- GaHf3N5 (space group Cmcm, No. 63): DFT-r2SCAN calculated density 10.98 g/cm3, ΔE vs. competing phases 141 meV/atom, E_coh 6.56 eV atom⁻¹
- Mo2Mn3Si (space group P63/mmc, No. 194): DFT-r2SCAN calculated density 8.22 g/cm3, ΔE vs. competing phases 47 meV/atom, E_coh 4.42 eV atom⁻¹, density of states at the Fermi energy 0.75 per eV per atom
- LaBiCdO2F4 (space group I4mm, No. 107): r2SCAN+rVV10 calculated density 6.78 g/cm3, E_coh 4.64 eV atom⁻¹
- Cs2TlGaO4 (space group I-4): DFT-r2SCAN calculated density 6.31 g/cm3, ΔE vs. competing phases 17 meV/atom, E_coh 3.72 eV atom⁻¹
- MgZnBe4N4 (space group P-3m1, No. 164): DFT-r2SCAN calculated density 3.96 g/cm3, E_coh 4.73 eV atom⁻¹
- ZrTiO2 (space group P-6, No. 174): DFT-r2SCAN calculated density 6.12 g/cm3, ΔE vs. competing phases 65 meV/atom, E_coh 6.82 eV atom⁻¹, density of states at the Fermi energy 0.06 per eV per atom
- Cu2Sb (space group Fm-3m, No. 225), spin-restricted: r2SCAN+rVV10 calculated density 7.70 g/cm3, E_coh 3.52 eV atom⁻¹, density of states at the Fermi energy 0.351 per eV per atom [measured: Cu2Sb (cuprostibite, P4/nmm): density 8.42 g/cm³ (calculated from cell, natural mineral, X-ray)]
- Ag2PtMoTe6 (space group P-1, No. 2): r2SCAN+rVV10 calculated density 7.80 g/cm3, ΔE vs. competing phases 78 meV/atom, E_coh 3.51 eV atom⁻¹, density of states at the Fermi energy 0.23 per eV per atom
- IrV2O5 (space group P1, No. 1): r2SCAN+U calculated density 7.31 g/cm3, ΔE vs. competing phases 144 meV/atom
- Fe3O4 (space group Pmma, No. 51): r2SCAN+U calculated density 4.99 g/cm3 [measured: Fe3O4 (Fd-3m): density 5.2 g/cm³ (293 K)]
- Zr2AlSb2 (space group P-4c2, No. 116): r2SCAN+rVV10 calculated density 6.25 g/cm3, E_coh 4.61 eV atom⁻¹, density of states at the Fermi energy 0.502 per eV per atom
- W4MnSi2 (space group Cmmm, No. 65): DFT-r2SCAN calculated density 14.46 g/cm3, ΔE vs. competing phases 102 meV/atom, E_coh 6.43 eV atom⁻¹, density of states at the Fermi energy 0.55 per eV per atom
- Ta2V4InSn (space group P4/mmm, No. 123): DFT-r2SCAN calculated density 9.95 g/cm3, ΔE vs. competing phases 35 meV/atom, E_coh 5.13 eV atom⁻¹, density of states at the Fermi energy 0.75 per eV per atom
- Sc15Ge9Si (space group P63mc, No. 186), spin-restricted: DFT-r2SCAN calculated density 4.51 g/cm3, E_coh 4.88 eV atom⁻¹, density of states at the Fermi energy 0.566 per eV per atom
- CoNi3Sn4 (space group P-3m1): DFT-r2SCAN calculated density 8.69 g/cm3, ΔE vs. competing phases 45 meV/atom, E_coh 4.04 eV atom⁻¹, density of states at the Fermi energy 0.52 per eV per atom
- La2CoTiS5 (space group Pnma, No. 62): r2SCAN+rVV10 calculated density 4.97 g/cm3, ΔE vs. competing phases 23 meV/atom, E_coh 5.67 eV atom⁻¹
- Mn5PtAs2 (space group Pmm2, No. 25): r2SCAN+rVV10 calculated density 8.39 g/cm3, ΔE vs. competing phases 35 meV/atom, E_coh 4.13 eV atom⁻¹, density of states at the Fermi energy 0.37 per eV per atom
- Ba3Ru2P4 (space group C2/c): DFT-r2SCAN calculated density 5.24 g/cm3, ΔE vs. competing phases 21 meV/atom, E_coh 4.71 eV atom⁻¹, density of states at the Fermi energy 0.25 per eV per atom
- BiTiSiO5 (space group P-1, No. 2): r2SCAN+U+rVV10 calculated density 5.49 g/cm3, ΔE vs. competing phases 74 meV/atom
- Mg3VO4 (space group P4/mmm): r2SCAN+U calculated density 4.09 g/cm3, ΔE vs. competing phases 11 meV/atom
- 2H-WTe2 (space group P63/mmc), no spin: r2SCAN+rVV10 calculated density 9.46 g/cm3, E_coh 4.55 eV atom⁻¹ [measured: WTe2 (Pmn21): density 9.43 g/cm³]
- Y4FeAs4O (space group R-3m, No. 166): r2SCAN+rVV10 calculated density 5.69 g/cm3, ΔE vs. competing phases 82 meV/atom, E_coh 5.55 eV atom⁻¹, density of states at the Fermi energy 0.16 per eV per atom
- ZnAlSbSe (space group R3m, No. 160): r2SCAN+rVV10 calculated density 4.69 g/cm3, ΔE vs. competing phases 33 meV/atom, E_coh 3.23 eV atom⁻¹
- NiWO4 (space group I41md, No. 109): r2SCAN+U calculated density 7.82 g/cm3, ΔE vs. competing phases 64 meV/atom
- MnFe (space group P4/mmm, No. 123): DFT-r2SCAN calculated density 7.25 g/cm3, E_coh 3.89 eV atom⁻¹, density of states at the Fermi energy 0.415 per eV per atom
- Ru3P4 (space group Pmn21, No. 31): r2SCAN+rVV10 calculated density 7.28 g/cm3, ΔE vs. competing phases 49 meV/atom, E_coh 5.51 eV atom⁻¹, density of states at the Fermi energy 0.24 per eV per atom
- Zr(CO3)2 (space group P21/c, No. 14): r2SCAN+rVV10 calculated density 3.14 g/cm3, ΔE vs. competing phases 23 meV/atom, E_coh 6.44 eV atom⁻¹
- Li2RuNbO6 (space group P2/c, No. 13): DFT-r2SCAN calculated density 4.71 g/cm3, ΔE vs. competing phases 31 meV/atom, E_coh 5.40 eV atom⁻¹
- TaRu3B (space group Pm-3m, No. 221): DFT-r2SCAN calculated density 12.45 g/cm3, ΔE vs. competing phases 92 meV/atom, E_coh 6.95 eV atom⁻¹, density of states at the Fermi energy 0.25 per eV per atom
- TiTaC (space group P21/m, No. 11): DFT-r2SCAN calculated density 9.90 g/cm3, E_coh 7.45 eV atom⁻¹, density of states at the Fermi energy 0.719 per eV per atom
- Bi2As (space group C2/m, No. 12): r2SCAN+rVV10 calculated density 8.85 g/cm3, ΔE vs. competing phases 51 meV/atom, E_coh 2.70 eV atom⁻¹, density of states at the Fermi energy 0.08 per eV per atom
- LaFe5P3 (space group Cmcm, No. 63): DFT-r2SCAN calculated density 6.54 g/cm3, ΔE vs. competing phases 25 meV/atom, E_coh 4.76 eV atom⁻¹, density of states at the Fermi energy 0.51 per eV per atom